Si2C (disilicon carbide) [I41/amd, tetragonal], (110) surface, 8.0 Å film; HSE06 (remark: doubtful: it includes the strain energy of another functional's geometry); surface formation energy 2.09 J/m²
HfPd2In(110) [P4/mmm, tetragonal], 9.5 Å film; PET-MAD-S 1.6 (machine-learned potential); surface formation energy 1.24 J/m²
TiTa [P4/nmm], (100) surface, 11.4 Å film; r2SCAN+SOC; surface formation energy 2.14 J/m²
CsAuF6 (cesium hexafluoroaurate(V)) [R-3m, rhombohedral], (11-20) surface, 4.0 Å film; TM (remark: doubtful: it includes the strain energy of another functional's geometry); surface formation energy 0.11 J/m²
In2GaAlSe6(001) [C2/c, monoclinic], 5.3 Å film; r2SCAN+D4+SOC (remark: doubtful: it includes the strain energy of another functional's geometry); surface formation energy 0.24 J/m²
ZrF4 (zirconium(IV) fluoride) [P21/c, monoclinic], (001) surface, 15.3 Å film; vdW-DF3-opt1 (remark: doubtful: it includes the strain energy of another functional's geometry); surface formation energy 0.76 J/m²
Hf6N5(110) [C2/m, monoclinic], 4.6 Å film; r2SCAN+rVV10 (remark: doubtful: it includes the strain energy of another functional's geometry); surface formation energy 2.60 J/m²
In2S3 (diindium trisulfide) [Imm2, orthorhombic], (110) surface, 11.2 Å film; HISS (remark: doubtful: it includes the strain energy of another functional's geometry); surface formation energy 0.42 J/m²
AgIn8 [I4/mmm], (101) surface, 8.2 Å film; r2SCAN+SOC (remark: doubtful: the cells may differ in a second way, such as a distortion that only some of them made, so their differences needn't come from the stated change); surface formation energy 0.35 J/m²
Al4PAs2Sb [I-42m], (100) surface, 14.4 Å film; HSE06; surface formation energy 1.16 J/m²
Mg4PtPdGe2(11-20) [P-6m2, hexagonal], 4.4 Å film; r2SCAN+SOC (remark: doubtful: it includes the strain energy of another functional's geometry); surface formation energy 1.00 J/m²
Hf2AsP [P63/mmc], (11-20) surface, 5.5 Å film; PET-MAD-S 1.6 (machine-learned potential); surface formation energy 1.87 J/m²
MgZn2N2 [P-3m1], (10-11) surface, 10.2 Å film; r²SCAN; surface formation energy 1.10 J/m²
Ti3Rh2Pt2(001) [C2/m, monoclinic], 6.3 Å film; r2SCAN+SOC (remark: doubtful: it includes the strain energy of another functional's geometry); surface formation energy 2.08 J/m²
InGa3AsSb3(11-20) [R3m, rhombohedral], 8.6 Å film; r²SCAN; surface formation energy 0.45 J/m²
SnSe [I4/m], (100) surface, 11.4 Å film; mBEEF (remark: doubtful: it includes the strain energy of another functional's geometry); surface formation energy 0.04 J/m²